Within DFT-PBEsol, a (001) slab of YP5 (P21/m) (5.2 Å film) is found to have a theoretical band gap of 0.00 eV.

La8P3NTe4 (R-3m) was studied in optB88-vdW, where its density of states within about 0.4 eV of the Fermi level equals 0.415 states/eV per atom.

Within MACE-MPA-0 (machine-learned potential), neutral interstitial O in ordered AlAs0.875Sb0.125 (Cm) (48-atom cell, from the pure elements) is found to have a formation energy of -2.01 eV.

Zn substituting for Fe in FeAl3Si2 (Pbcn) (25% Zn) was studied in DFT-PBEsol, where its density of states within about 0.4 eV of the Fermi level equals 0.297 states/eV per atom.

Within DFT (r2SCAN), a neutral Si antisite on the Cu site (next to 6 Cu and 6 Si) in Cu3Si2 (R-3m) (35-atom cell) is found to have a density of states within about 0.4 eV of the Fermi level of 0.256 states/eV per atom.

A neutral Mg vacancy defect in MgZrGa6 (P4/mmm) (32-atom cell) was studied in DFT (LDA), where its density of states within about 0.4 eV of the Fermi level equals 0.386 states/eV per atom.

HfCoAl2 (Cmcm) was studied in DFT (r2SCAN), where its density of states within about 0.2 eV of the Fermi level equals 0.452 states/eV per atom.

Within hybrid DFT (HSE06), a neutral Ce antisite on the Ni site in CeNi2Al3 (P6/mmm) (36-atom cell) is found to have a density of states within about 0.4 eV of the Fermi level of 0.560 states/eV per atom.

Within DFT (LDA), MgSe2 (C2/m) (remark: doubtful: it includes the strain energy of another functional's geometry) is found to have a formation energy of -0.74 eV/atom.

A (11-20) slab of Hf2PdNi3Al2 (P3m1) (10.2 Å film) was studied in PET-OMat-S (machine-learned potential), where its surface energy equals 1.88 J/m2.

Cs2LuAgF6 (Fm-3m) was studied in SevenNet-0 (machine-learned potential), where its volume equals 20.1 Å³/atom.

Within DFT-PBEsol, the (110) surface of Ba2Bi2S5 (C2/m) (9.7 Å film) is found to have a theoretical smallest direct gap of 1.434 eV.

Nb8FeCo7Si8 (P-4m2) (far pair) was studied in GAM (remark: doubtful: the moment doesn't fit the electron count, so bands are partly filled on this k-mesh), where its theoretical widest gap near the Fermi level equals 0.441 eV and its theoretical gap between filled and empty levels equals 0.000 eV.

VIrCoAl (F-43m) was studied in DFT (r2SCAN), where its magnetic moment equals 0.50 μB/atom.

P incorporated on the Si sublattice (next to 2 Ge and 2 Si) in GeSi2 (P2/m) (1 in 16) was studied in hybrid DFT (HSE06), where its theoretical widest gap near the Fermi level equals 0.902 eV and its theoretical gap between filled and empty levels equals 0.000 eV.

A (10-10) slab of MgScGa (P-62m) (12.0 Å film) was studied in SG4, where its work function equals 3.37 eV.

A neutral Se vacancy defect in ordered PbS0.5Se0.5 (P4/mmm) (32-atom cell, from the pure elements) was studied in DFT (r2SCAN), where its formation energy equals 2.40 eV.

Within DFT (r2SCAN), N substituting for C in a sheet of Sc4C2F3 (1 in 8) is found to have a density of states within about 0.4 eV of the Fermi level of 0.292 states/eV per atom.

YAlO3 perovskite was studied in hybrid DFT (HSE06), where its lattice constant a equals 5.328 Å, its lattice constant b equals 7.360 Å, its lattice constant c equals 5.166 Å, its density equals 5.373 g/cm³, its mean distance to the nearest neighbour equals 1.970 Å and its shortest distance between two atoms equals 1.896 Å. When it is measured, a = 3.68 Å (perovskite, cubic or pseudocubic cell, on the paper's own axes) and the density is 5.37 g/cm³ (perovskite, single crystal).

Within LDA+SOC, BaAg2VS4 (I222) is found to have a density of states within about 0.2 eV of the Fermi level of 0.464 states/eV per atom, a largest spin moment on one atom of 0.917 μB and a largest orbital moment on one atom, in size of 0.020 μB.

Within DFT-PBEsol, TiNb5Ni9 (Cm) is found to have a formation energy of -0.17 eV/atom.

A neutral Au vacancy defect (next to 8 Au, 3 Ti and 1 Zr) in ordered Zr0.5Ti0.5Au3 (C2/m) (32-atom cell) was studied in DFT-PBEsol, where its density of states within about 0.4 eV of the Fermi level equals 0.650 states/eV per atom.

Y8Si5As (I-4) was studied in r2SCAN+rVV10, where its density of states within about 0.4 eV of the Fermi level equals 0.572 states/eV per atom.

Within r2SCAN+D3(BJ), a neutral As vacancy defect (site 2 of 2) in Ga5N2PAs2 (Cm) (30-atom cell) (remark: doubtful: the moment doesn't fit the electron count, so bands are partly filled on this k-mesh) is found to have a net spin moment of the cell of 0.812 μB and a largest spin moment on one atom of 0.148 μB.